According to PBE, a (10-10)-oriented slab of iron monosilicide (FeSi) (about 7 Å thick, with Ge for the outermost Si) has an average nearest-neighbor distance of 2.362 angstrom, a vertical distance between the top and bottom atoms of 6.788 angstrom and a first-neighbor distance from a substitutional site to the film's host atoms of 2.453 angstrom. According to LDA, a neutral Ga vacancy in zinc-blende GaP [F-43m] (32-atom cell) (remark: doubtful: the moment doesn't fit the electron count, so bands are partly filled on this k-mesh) has a calculated largest gap near E_F of 1.257 eV and a calculated highest occupied to lowest unoccupied eigenvalue gap of 0.000 eV. Experimentally, undoped GaP (F-43m) has a band gap of 2.24 eV (300 K). According to PBE, a neutral Zr vacancy (site 1 of 2) in HfZr3O8 [Pmm2] (24-atom cell) has an average outward displacement of the defect's nearest neighbors of 0.128 angstrom and a max. displacement of host atoms of 0.184 angstrom. According to PBE, Ge3Sn (11-20) [#160] (6.4 Å film, hydrogen-capped) has a calculated E_gap of 0.9 eV. According to rVV10, the (110) surface of stishovite (SiO2) [P42/mnm] (8.9 Å film) has an electron affinity of 4.4 eV. In the lab, SiO2 (amorphous) shows an electron affinity of 0.9 eV (298 K). According to rSCAN, Sn substituting for Ga (site 2 of 5) in Ga5P4As [Cm] (1 in 15) (remark: doubtful: it includes the strain energy of another functional's geometry) has a substitution energy of 2.1 eV. According to PBE, NaKI2 (11-20) [#166] (9.4 Å film) (remark: doubtful: it includes the strain energy of another functional's geometry) has a surface energy per unit area of 0.2 J/m^2. According to LDA, a neutral vacancy on the O sublattice (VO) (site 4 of 8) in Ti2WNbO8 [#6] (24-atom cell, from the pure elements) has a formation energy E_f of 6.0 eV. At the r²SCAN+D3(BJ) level, zircon-type thorium germanate (110) (12.8 Å film) shows a surface energy per unit area of 1.3 J/m^2. According to PBE+D3(BJ), a 2D sheet of Bi4Sb2Se3Te6 [#8] (2 layers) (remark: doubtful) has an ionization potential (IP) of 4.9 eV. According to optB88-vdW, a 2D sheet of MoWSe4 [#51] (1 layer) (remark: doubtful) has an electron effective mass m* of 0.68 m_e. At the PBEsol level, FeRu (110) [#221] (10.5 Å film) shows a DOS within ~0.2 eV of E_F of 1.463 states/eV per atom, a spin polarization near the Fermi level of -1.80 % and a max. atomic spin moment m_s of 2.856 μB. According to r²SCAN+D3(BJ)-ATM, the (100) surface of TiVO4 [P-421m] (9.1 Å film) has a max. atomic spin moment m_s of 1.167 μB. According to PET-OMAD-S+D3(BJ) (machine-learned potential), a 2D sheet of beta-indium monoselenide [#194] (2 layers) has a cleavage energy E_cl of 0.5 J/m^2. At the r2SCAN level, a (010)-oriented slab of CoFe2 (about 8 Å thick ({110} on the underlying cubic axes), with Ru for the outermost Fe) shows a DOS within ~0.2 eV of E_F of 0.913 states/eV per atom, a spin polarization near the Fermi level of -17.69 % and a max. atomic spin moment m_s of 2.804 μB. According to PW91, the neutral F interstitial (F_i) in SnSi5 [#119] (30-atom cell, Si-rich) (remark: doubtful: it includes the strain energy of another functional's geometry) has a formation energy E_f of -1.8 eV. At the PW91 level, CsCl-type nickel monoaluminide (110) (8.1 Å film) (remark: doubtful: it includes the strain energy of another functional's geometry) shows a surface energy per unit area of 1.5 J/m^2. At the LDA level, MnNiS2 [R-3m] shows a mean carrier speed at the Fermi energy of 3.813 10⁵ m/s, a spin polarization near the Fermi level of 4.26 % and a max. atomic spin moment m_s of 3.127 μB. According to PBEsol, MoGe (001) [#198] (7.4 Å film) has a surface energy per unit area of 2.0 J/m^2. According to HSE06@PBE, a 2D sheet of indium(III) bromide (InBr3) [#12] (2 layers) has an electron affinity of 4.3 eV. At the MEAM (force field) level, Fe3Co2Ni [P4/mmm] (remark: without LO-TO splitting) shows a highest-frequency Γ mode without LO–TO splitting of 282 cm-1. According to PET-OMat-S (machine-learned potential), Ni3IrGe2Si2 [#6] has a θ_D from the mean sound velocity of 379.4 K. According to rVV10, GeAlAsSe (110) [#123] (5.5 Å film) has a DOS within ~0.2 eV of E_F of 0.229 states/eV per atom. At the r2SCAN level, zinc-blende GeC [F-43m] shows a compression modulus of 190 GPa.